Calculated properties

Calculations on the reaction Ru(dmpd)2* → Ru(dmpd)* + dmpd* on Ru(0001) precovered with 5.0 H per nm² (1.59 nm² cell, dmpd: 2,4-dimethylpentadienyl) with RPBE//rev-vdW-DF2 (remark: the barrier may be far too high, as the path may not begin at the reactant's lowest pose; the search may have missed a lower arrangement of the layer; the clean surface's value is doubtful; the clean surface was searched harder than the layer; DFT didn't follow the whole path; the saddle is mainly another motion than the bond's breaking; it binds differently on the clean surface) yield an energy of the transition state less that on the clean surface, both relative to the gas of 0.89 eV.
With HSE06-D3(BJ)//r2SCAN+rVV10 with a ωB97M-V cluster correction, we obtain for the reaction O-H* + SiMe3(NHSiMe3) + MeNH2 → O-SiMe3* + SiMe3(NH2) + MeNH2 (first ligand exchange) on α-cristobalite SiO2(101) with 4.9 single silanols per nm² (1.63 nm² cell) (remark: not checked against measurements; the by-product is still bonded) a reaction energy (from the separated reactants to the adsorbed products, before desorption) of -0.88 eV and a desorption energy of both gaseous products of 0.06 eV.